| Formula | Symmetry | Case | Functional | Remark | Result |
|---|---|---|---|---|---|
| MoN | P31c | Pt substituting for Mo (site 1 of 2), 1 in 24 | OFR2 | - | near-Fermi-level density of states (DOS, window half-width ≈ 0.4 eV) 0.379 states/eV per atom |
| B2 IrAl | Pm-3m | Li incorporated on the Al sublattice (Li_{Al}), site fraction 1/16 | r2SCAN+rVV10 | - | near-Fermi-level density of states (DOS, window half-width ≈ 0.4 eV) 0.106 states/eV per atom |
| rhombohedral Ga3Al2PSb4 | R3m | (11-20) facet, film 8.5 angstroms in thickness | DFT (PBEsol) | - | computed direct gap E_g,dir 1.050 eV |
| monoclinic FeF2 (ferrous fluoride) | C2/m | (100) facet, film 7.7 angstroms in thickness | DFT (PBEsol) | not the ground state | average nearest-neighbour interatomic distance 1.986 angstrom; film thickness measured between the outermost atomic centers 7.241 angstrom; closest atom–atom distance 1.942 angstrom |